DFT results

With r²SCAN, we obtain for C36 MgNi2 a ρλ along the worst axis of 23.7 ×10⁻¹⁶ Ω m² and a charge-current spin polarization P_j of 11 %. With r²SCAN, we obtain for monoclinic LaAg3Au (No. 11) a ρλ along the worst axis of 22.2 ×10⁻¹⁶ Ω m². Calculations on NbVNi2 (P4/mmm) with r²SCAN yield a ρλ along the worst axis of 6.86 ×10⁻¹⁶ Ω m². Calculations on monoclinic Hf4Cu2Zn5 (No. 10) with r²SCAN yield a ρλ along the worst axis of 28.0 ×10⁻¹⁶ Ω m².